At the the bands' velocities (r2SCAN, with PBEsol's spin-orbit correction) level, Lu3CdO (space group No. 221) (spin-orbit: if heavy) shows a plasma energy in r2SCAN of 3.24 eV. At the r²SCAN level, the (001) surface of Ag2Ge2Sb2Se5S (space group Pc) shows a surface energy of 0.26 J/m².